First-principles data

r2SCAN+rVV10 gives the reaction Ni(CO)4 → Ni(CO)3* + CO* (dissociative adsorption) on bare Ta(110) (1.23 nm² cell) (remark: this method missed its lab check on barriers) a barrier height referenced to the adsorbed state of 0.60 eV, a ΔE‡ measured from the infinitely separated reactants of -6.94 eV and a reverse barrier of 0.13 eV.
one-shot HSE06 on r2SCAN+rVV10 orbitals and geometries predicts that a Pca2_1 Hf0.5Zr0.5O2 (111) slab in vacuum (10 cation layers) (c-axis polarization, alternating hafnium and zirconium planes, uncovered surfaces) (remark: this method missed its lab check; the k-mesh can miss a band edge) has an ionisation potential from the bulk valence band maximum at the positively polarised face of 6.07 eV and an IP (bulk VBM, P⁻ surface) of 10.04 eV.
r2SCAN ΔSCF on r2SCAN+rVV10 geometries predicts that a surface O atom (bonded to H, and to Hf of the adsorbate; donating an H bond to Cl; level with the adsorbate-free surface's top heavy atom) beside reacted HfCl4 (split into Cl3HHfO (with OH from the slab, on O) and Cl (on Ge)) on Ge(100)-(2×1), with one OH and one H on each dimer, and every OH on the same side of the row (coverage 0.78 per nm²) (remark: its lab check passed, but had no case like this; other products may be lower) has an O 1s binding energy (referenced to the vacuum level of the adsorbate-free surface, calibrated to one measured line) of 536.04 eV.
rev-vdW-DF2 predicts that AlClF2* dissociation to AlClF* + F* on the RuAl(110) surface exposing both Al and Ru (remark: this method puts whole depositions too far uphill) has a ΔEr (each adsorbed species calculated separately) of 0.56 eV.